When the reaction PH3 → PH2* + H* (with the H going to the surface's N, opening one of the surface's Si-N bonds) on amorphous Si3N4 with 4.3 NH2 and 4.3 NH per nm² (1.16 nm² cell, gas at 10 Pa) is calculated with transition-state theory on HSE06-D3(BJ)//r²SCAN+rVV10 (remark: r2SCAN+rVV10 missed its lab check on sticking probabilities; an unconfirmed saddle; its edge-sharing tetrahedra may be unusually reactive; one patch of a glass that a learned potential made; the product can fall back, so it assumes a further step that takes 1 s; the saddle may be that of another motion; the slab has a lower form; with estimated vibrations), the log10 of the net rate per site in s⁻¹, ignoring competing reactions (150 °C) is -11.8, the log10 of the net rate per site in s⁻¹, ignoring competing reactions (250 °C) is -11.7, the log10 of the net rate per site in s⁻¹, ignoring competing reactions (350 °C) is -11.6 and the log10 of the net rate per site in s⁻¹, ignoring competing reactions (450 °C) is -11.6. When the reaction HfCl4 → HfCl3* + Cl* at a full inhibitor layer of aniline (bound by aniline → C6H6N* + H*; 1.4 per nm²) on dried a-SiO2 with strained, exposed Si sites and 1.4 free OH/nm² (1.45 nm² cell, gas at 10 Pa) is calculated with transition-state theory on r²SCAN+rVV10 (remark: not checked against measurements; an unconfirmed saddle; one patch of a glass that a learned potential made; the product can fall back, so it assumes a further step that takes 1 s; the slab has a lower form; with estimated vibrations), the log10 of the net rate per site in s⁻¹, ignoring competing reactions (150 °C) is -7.8, the log10 of the net rate per site in s⁻¹, ignoring competing reactions (250 °C) is -8.3 and the log10 of the net rate per site in s⁻¹, ignoring competing reactions (350 °C) is -9.0. When the reaction SiH2(NEt2)2 → C8H21N2Si* + H* (by C-H scission; SiH2(NEt2)2 = bis(diethylamino)silane) on bare ruthenium(0001) (1.57 nm² cell, gas at 10 Pa) is calculated with transition-state theory on optB88-vdW//r²SCAN+rVV10 (remark: r2SCAN+rVV10 missed its lab check on sticking probabilities; a lower path may exist; other bonds change too; with estimated vibrations), the log10 of the net rate per site in s⁻¹, ignoring competing reactions (150 °C) is 4.3, the log10 of the net rate per site in s⁻¹, ignoring competing reactions (250 °C) is 4.2, the log10 of the net rate per site in s⁻¹, ignoring competing reactions (350 °C) is 4.2 and the log10 of the net rate per site in s⁻¹, ignoring competing reactions (450 °C) is 4.2.